Simulation summary

amorphous In-Ga-Zn-O (In:Ga:Zn = 1:1:2), Zn atom (bonded to 5 O; 2.87 Å from the defect) at interstitial H (charge +1; as a hydroxyl; nearest metals Zn at 2.3 Å, Ga at 2.4 Å, Ga at 2.7 Å, Zn at 2.9 Å and Zn at 3.1 Å); LAK on r²SCAN geometries (remark: such values missed their lab check; a learned potential made the glass; includes a lasting rearrangement of the glass); ⁶⁷Zn NMR quadrupolar coupling parameter C_Q 33.2 MHz